DFT results

- amorphous ternary oxide containing gallium and zinc in a mole ratio of 5 to 1, O atom (bonded to 3 Ga; 3.36 Å from the defect) at interstitial H (charge -1; as a hydroxyl; nearest metals Ga at 2.3 Å, Ga at 2.6 Å, Ga at 2.7 Å, Zn at 3.0 Å and Ga at 3.2 Å): r2SCAN (remark: not checked against measurements; a learned potential made the glass; metals trap two of the electrons; includes a lasting rearrangement of the glass; without the cell's charged background, about 0.2 eV higher per unit of positive charge; with the core hole its sign may differ) initial-state O 1s binding-energy shift (relative to its element's mean in the defect-free film) -0.40 eV, initial-state O 1s binding-energy shift (relative to the same atom without the defect) -0.39 eV
- amorphous HfO2 bearing 6.7 OH groups per square nanometer, Cl atom (in AlCl2; bonded to Al; accepting 2 H bonds from O) of the adsorbed product of the step O-H* + AlCl3 → O-AlCl2* + HCl, adsorbed at a surface density of 0.84 × 10¹⁴ per cm²: r2SCAN ΔSCF on r2SCAN+rVV10 geometries (remark: not checked against measurements; one small patch, and a learned potential made the glass; the product may have lower forms) core-level Cl 2p3/2 binding-energy shift (relative to Cl bonded to Al in gaseous AlCl3) -2.81 eV, initial-state part of the Cl 2p3/2 shift (relative to Cl bonded to Al in gaseous AlCl3) -1.62 eV, final-state (screening) part of the Cl 2p3/2 shift (relative to Cl bonded to Al in gaseous AlCl3) -1.19 eV
- hydroxylated α-quartz SiO2(0001) surface with a geminal silanol density of 9.7 OH/nm², etch step (*O)SiF3 + HF(g) + iPrOH(g) → *OH + CH3(CH(CH3)(OH))(g) + SiF4(g) (HF breaking the last Si-O back bond, with iPrOH as the proton's relay; once the site has reacted with 1 HF), 1.44 nm² supercell: transition-state theory on rev-vdW-DF2//r2SCAN+rVV10 (remark: r2SCAN+rVV10 missed its lab check on barriers) log10 of the rate constant of crossing the barrier in s⁻¹ (from the adsorbed state, 25 °C) -9.8, log10 of the rate constant of crossing the barrier in s⁻¹ (from the adsorbed state, 250 °C) -1.0, log10 of the rate constant of crossing the barrier in s⁻¹ (from the adsorbed state, 600 °C) 3.7
- surface reaction N2H4(ads) + Cl(ads) → NH2NH(ads) + HCl(ads) on Ir(111) bearing 7.8 preadsorbed Cl per nm², supercell area of 1.03 nm²: RPBE//rev-vdW-DF2 (remark: not checked against measurements; the layer rearranges into a higher form than its reference, and a lower one may exist; the search may have missed a lower arrangement of the layer) reaction energy (each species adsorbed separately) 0.28 eV
- indium(III) phosphide (InP) [F-43m, no. 216], Si_P at the P core of the 30° Shockley partial dislocation, Burgers vector 1/6⟨112⟩, line along ⟨110⟩, glide plane (111), core structure: glide set, with its core atoms paired along the line, one defect per 16.7 Å of line: HSE06 on r2SCAN geometries (remark: the same calculation in r2SCAN missed its lab check in Si; includes the potential of a charged line, which depends on the cell) binding energy to the dislocation (positive if they attract, Fermi level 0.55 eV above the valence band) 0.73 eV, binding energy to the dislocation (positive if they attract, Fermi level 1.29 eV above the valence band) 0.73 eV
- carbon (C) [Fd-3m, no. 227], W_C, charge -1, spin 1/2, about D2d symmetry, nucleus: C with 4 C at 1.50 to 1.56 Å, 2.6 Å from the atom with the most spin, mean of 8 alike: DD-PBE0 on HSE06 geometries isotropic ¹³C hyperfine coupling a 11.8 MHz, axial ¹³C hyperfine coupling b (A∥ = a + 2b) 1.27 MHz, net spin on the atom (in its Voronoi cell) 0.010 electrons
- amorphous ternary oxide containing indium and gallium in a mole ratio of 3 to 1, O atom (bonded to 2 In and 1 Ga; 3.73 Å from the defect) at interstitial H (charge +1; as a hydroxyl; nearest metals In at 2.7 Å, In at 2.7 Å, In at 2.8 Å, In at 2.9 Å and In at 3.0 Å): r2SCAN (remark: not checked against measurements; a learned potential made the glass; includes a lasting rearrangement of the glass; without the cell's charged background, about 0.2 eV higher per unit of positive charge; with the core hole its sign may differ) initial-state O 1s binding-energy shift (relative to its element's mean in the defect-free film) -0.32 eV, initial-state O 1s binding-energy shift (relative to the same atom without the defect) 0.15 eV
- boron nitride (BN) [F-43m, no. 216], N knock-on, 29.7 eV transferred to an atom coordinated to 4 B, single event, 184 atoms per cell, 0 K, initial momentum along [1 0.08 0.09], 55° off the direction to a bonded atom, N lying 3.6 Å downrange at a lateral offset of 0.5 Å: r2SCAN molecular dynamics kinetic energy of the struck atom (at 25.77 fs) 0.36 eV, kinetic energy of the struck atom (at 39.66 fs) 0.68 eV, kinetic energy of the struck atom (at 57.88 fs) 0.41 eV, kinetic energy of the struck atom (at 88.25 fs) 0.42 eV, kinetic energy of the struck atom (at 129.63 fs) 0.08 eV